wurtzite ZnO (P63mc), Sc on Zn's site, charge +1
functional: r2SCAN meta-GGA
avg. Bader charge (4 O sites, 2.0 Å from defect center): -1.30 e
q_Bader(O) for one atom 3.1 Å from the defect center: -1.29 e
avg. Bader charge (3 Zn sites, 3.2 Å from defect center): 1.27 e
avg. Bader charge (7 Zn sites, 3.3 Å from defect center): 1.27 e

rhombohedral BaTiO3, barium-site hafnium (Hf_Ba)
functional: r2SCAN meta-GGA
hafnium Bader net charge at a total defect charge of +2: 2.64 e

the sublimation Al2(OtBu)2(Me)2Cl2(s) → Al2(OtBu)2(Me)2Cl2(g), molecular crystal, space group P21/c, 2 formula units per primitive cell, hypothetical packing copied from the Ga analogue
functional: r²SCAN-D4//rev-vdW-DF2
remark: the same calculation in rev-vdW-DF2 missed its lab check on differences between like compounds
static sublimation energy without vibrational contributions: 89.3 kJ/mol
heat of sublimation at 298 K (approximated as static energy − 2RT): 84.4 kJ/mol
D4 dispersion contribution to the static sublimation energy: 56.0 kJ/mol

hcp Ru asymmetric 70° GB (10 -6 -4 1)/(8 -6 -2 -9) with interstitial C, site ranked 9 of 94 from the most stable by a learned potential, 0.99 solute atoms per nm²
functional: r2SCAN meta-GGA
remark: not checked against measurements
ΔE_seg (reference: solute at its most stable site in bulk Ru, negative = favourable): -1.30 eV

gaseous MoCp(NH2)2, name: diamido(cyclopentadienyl)molybdenum
functional: binary-encounter-Bethe (BEB) theory on Hartree-Fock orbitals with an ωB97M-V threshold
remark: not checked against measurements; Hartree-Fock's electronic state may differ from DFT's; a ground state's spin is unsure
electron collisional ionisation rate coefficient in a Maxwellian plasma with kT_e = 2 eV: 1.1e-15 m³/s
electron collisional ionisation rate coefficient in a Maxwellian plasma with kT_e = 3 eV: 6.6e-15 m³/s
electron collisional ionisation rate coefficient in a Maxwellian plasma with kT_e = 5 eV: 3.4e-14 m³/s
electron collisional ionisation rate coefficient in a Maxwellian plasma with kT_e = 10 eV: 1.6e-13 m³/s

delta-Ni2Al3, r2SCAN structure
functional: PBEsol + Boltzmann transport with a constant mean free path
remark: not checked against measurements
relative resistivity change in a transverse magnetic field (orbital effect, averaged over three axes, B times mean free path of 100 T nm): 0.74 %
relative resistivity change in a transverse magnetic field (orbital effect, averaged over three axes, B times mean free path of 1000 T nm): 23 %
orbital Δρ/ρ (B ∥ I, three-axis average, Bℓ = 100 T nm): 0.32 %
orbital Δρ/ρ (B ∥ I, three-axis average, Bℓ = 1000 T nm): 6.6 %

cobalt silicide CoSi2 (Fm-3m, no. 225), (331) face, outer planes as cut: Co/Si/Si/Co at depths of 0.0/0.3/0.9/1.2 Å
functional: RPBE//rev-vdW-DF2
remark: not checked against measurements
surface energy σ (at mid-range chemical potentials): 2.00 J/m2

gaseous InCl2(NEt2), name: dichloro(diethylamido)indium
functional: ωB97M-V//ωB97X-D3(BJ)
ΔE_relax (anion, neutral geometry → anion geometry): -1.45 eV